Calculated properties

* substrate-free 1L 2H-WSe₂ with one Sc adatom: HSE06 (remark: the same atoms are lower as another defect; such sites, shapes and spins missed their lab check) Δz of Sc above the outermost atomic plane (q = +1) 1.80 Å, Bader net charge on scandium in charge state +1 1.16 e, net spin polarization N_↑ − N_↓ in the 0 charge state 3 Bohr magnetons, nearest-neighbor distance of the Sc atom (to Se) in the 0 charge state 2.68 Å, Δz of Sc above the outermost atomic plane (q = 0) 1.87 Å, Bader net charge on scandium in charge state 0 0.90 e